compound, case, functional, remark, result
"methyl-terminated amorphous SiO2 with residual OH (2.8 Si-CH3 and 1.4 OH per nm²), a model of SiOCH", "reaction O-H* + Ni(dmap)2 → O-Ni(dmap)* + Hdmap (Ni(dmap)2 = bis(1-dimethylamino-2-propoxo)nickel), cell footprint 1.45 nm², gas pressure set to 10 Pa", transition-state theory on optB88-vdW//r²SCAN+rVV10, not checked against measurements; one patch of a glass that a learned potential made; the slab may have a lower form, Arrhenius-form activation energy for release of the gaseous product from the surface at 250 °C 1.11 eV; log10 of the desorption rate constant of the gaseous product in s⁻¹ at 250 °C 8.8
amorphous Ta2O5 with 4.7 OH/nm² after Ru(chd)(CO)3 → Ru(chd)(CO)2* + CO, "reaction Ru(chd)(CO)2* + H2 → RuH(CO)2(chd·H)* (and then RuC8H10O2 leaves to the gas), 1.27 nm² surface unit cell", ωB97M-V//r²SCAN+rVV10, not checked against measurements; one patch of a glass that a learned potential made; the precursor's own reaction is doubtful; the slab has a lower form, "ΔE, separated reactants → adsorbed products -0.64 eV; reaction energy to the fully separated products, referenced to the separated reactants 0.60 eV; by-product desorption energy 1.24 eV"
"bare TaN(100), cubic phase, distorted", "reaction MoOCl4 → MoOCl3* + Cl*, 1.54 nm² surface unit cell", RPBE//r²SCAN+rVV10, not checked against measurements; a structure isn't fully relaxed; its electronic state is in doubt; other bonds change too; the ideal slab's distortion is peculiar to this cell, adsorbed-product state energy with respect to the isolated reactants (with annealing of the surface) -5.11 eV
"amorphous WO3 with 4.1 OH per nm² (a model of tungsten's native oxide), carrying the product of O-H* + RuCp2 → O-Ru(C5H5)* + CpH", "H2 adsorbed, 1.46 nm² cell", r²SCAN+rVV10, one patch of a glass that a learned potential made; the precursor's own reaction is doubtful, "shift in the slab cell's dipole moment caused by adsorption (positive end towards vacuum counted as positive) -0.01 e Å; ZPVE contribution to the adsorption energy 0.04 eV; harmonic-limit adsorption entropy at 250 °C, 1 bar -60 J/(mol K)"
hydroxylated rutile SnO2(110) (4.7 terminal and 4.7 bridging OH per nm²), "reaction O-[C3H9Si]* + HfCl4 → O-HfCl3* + [C3H9Si]Cl at a full inhibitor layer of (dimethylamino)trimethylsilane (bound by SiMe3(NMe2) + H* → SiC3H9* + C2H7N; 2.3 per nm²), cell footprint 1.29 nm², gas pressure set to 10 Pa", transition-state theory on HSE06-D3(BJ)//r²SCAN+rVV10, "not checked against measurements; from a constrained structure, not a true saddle; sensitive to the slab's thickness; the top may be a constrained point on the way into the layer; with estimated vibrations", "log10 of the net turnover frequency in s⁻¹ at 150 °C, neglecting competing reactions -11.2; log10 of the net turnover frequency in s⁻¹ at 250 °C, neglecting competing reactions -9.2; log10 of the net turnover frequency in s⁻¹ at 350 °C, neglecting competing reactions -7.9"
"wurtzite CoO(0001) with 5.7 bridging OH per nm² (a model of cobalt's native oxide), carrying the product of O-H* + Mo(NMe2)4 → O-Mo(NMe2)3* + HNMe2", "H2 adsorbed, 1.40 nm² surface unit cell", transition-state theory on optB88-vdW//r²SCAN+rVV10, not checked against measurements; the precursor's own reaction is doubtful; the reference surface relaxed to a lower form; this method nearly closes the oxide's gap, decadic logarithm of the molecular desorption rate constant in s⁻¹ at 450 °C 13.2
a-HfO2 slab with 6.7 surface OH per nm², "tetrakis(dimethylamido)hafnium adsorbed on a full inhibitor layer of 1-hexyne (bound by BuCCH + OH* → C6H9* + H2O; 5.0 per nm²), 1.19 nm² surface unit cell", transition-state theory on rev-vdW-DF2//r²SCAN+rVV10, not checked against measurements; one patch of a glass that a learned potential made; with estimated vibrations, decadic logarithm of the molecular desorption rate constant in s⁻¹ at 150 °C 12.2
native-oxide model for ruthenium consisting of a disordered RuO2 layer on Ru(0001) with 3.8 OH per square nanometre, "reaction [C4H12NSi]* + Ru(EtCp)2 → EtCp* + [C4H12NSi]Ru(EtCp)* (Ru(EtCp)2 = bis(ethylcyclopentadienyl)ruthenium) at a full inhibitor layer of bis(dimethylamino)dimethylsilane (bound by SiMe2(NMe2)2 + H* → SiC4H12N* + C2H7N; 1.9 per nm²), less one molecule per cell,, 1.57 nm² surface unit cell", rev-vdW-DF2//r²SCAN+rVV10, "not checked against measurements; a structure isn't fully relaxed; from a constrained structure, not a true saddle; its electronic state is in doubt; one patch of a glass that a learned potential made", TS energy relative to separated reactants 4.22 eV; ΔE‡ (from the adsorbed state) 5.05 eV
bare Cu(111), "reaction Ru(tmm)(CO)3 → Ru(tmm)(CO)2* + CO* (Ru(tmm)(CO)3 = tricarbonyl(trimethylenemethane)ruthenium) at a full inhibitor layer of benzenethiol (bound by PhSH → C6H5S* + ½ H2; 5.4 per nm²), 1.48 nm² cell, gas at 10 Pa", transition-state theory on optB88-vdW//r²SCAN+rVV10, "not checked against measurements; a surface atom is drawn up, over an unknown barrier; from a constrained structure, not a true saddle; the final products' energy is unknown; with estimated vibrations", "log10 of the net turnover frequency in s⁻¹ at 150 °C, neglecting competing reactions -27.5; log10 of the net turnover frequency in s⁻¹ at 250 °C, neglecting competing reactions -22.5; log10 of the net turnover frequency in s⁻¹ at 350 °C, neglecting competing reactions -19.0"
bare (100) face of TiN, "tris(cyclopentadienyl)lanthanum adsorbed on a full inhibitor layer of butanethiol (bound by BuSH → C4H9S* + ½ H2; 5.6 per nm²), less one molecule per cell,, 1.78 nm² surface unit cell", transition-state theory on optB88-vdW//r²SCAN+rVV10, not checked against measurements; the reference layer relaxed to a lower form; with estimated vibrations, Arrhenius activation energy for molecular desorption (250 °C) 1.12 eV; decadic logarithm of the molecular desorption rate constant in s⁻¹ at 150 °C 4.6; decadic logarithm of the molecular desorption rate constant in s⁻¹ at 250 °C 7.2; decadic logarithm of the molecular desorption rate constant in s⁻¹ at 350 °C 8.9
clean ruthenium (0001) surface, "reaction C2F3O2* + H2 → CF3COOH + H* at a full inhibitor layer of CF3COOH (bound by CF3COOH → C2O2F3* + ½ H2; 6.3 per nm²), cell footprint 1.57 nm², gas pressure set to 10 Pa", transition-state theory on r²SCAN+rVV10, this method missed its lab check on layers' densities and losses, "Arrhenius Ea of the reaction from the adsorbed state at 250 °C 0.87 eV; log10 of the prefactor of the reaction from the adsorbed state in s⁻¹ at 250 °C 12.7; log10 of the surface reaction rate constant relative to the adsorbed state, k in s⁻¹, T = 250 °C 4.3; log10 of the rate constant of the reverse reaction in s⁻¹ at 250 °C 8.1; Arrhenius-form activation energy for release of the gaseous product from the surface at 250 °C 0.70 eV; log10 A (s⁻¹) for desorption of the gaseous product at 250 °C 19.4"
"4H-SiC(0001), with one OH on each top Si atom", "reaction O-H* + Mo(PhEt)2 → O-Mo(PhEt)(PhEt·H)* (Mo(PhEt)2 = bis(ethylbenzene)molybdenum), 0.98 nm² cell, gas at 10 Pa", transition-state theory on optB88-vdW//r²SCAN+rVV10, "r2SCAN+rVV10 missed its lab check on sticking probabilities; a lower path may exist; an electron probably moves on adsorption; crowded by its periodic images; on the hexagonally stacked one of this polytype's two terraces; the path runs on past a lower product; the product can fall back, so it assumes a further step that takes 1 s; with estimated vibrations", "log10 of the net turnover frequency in s⁻¹ at 150 °C, neglecting competing reactions -25.9; log10 of the net turnover frequency in s⁻¹ at 250 °C, neglecting competing reactions -23.6; log10 of the net turnover frequency in s⁻¹ at 350 °C, neglecting competing reactions -22.1; log10 of the net turnover frequency in s⁻¹ at 450 °C, neglecting competing reactions -20.9"